Computed values

Crystal & Space group & Method & V/N [Å³ per atom] \\
\hline
CoSi (cobalt monosilicide) & Pmmn, No. 59 & PBEsol & 11 \\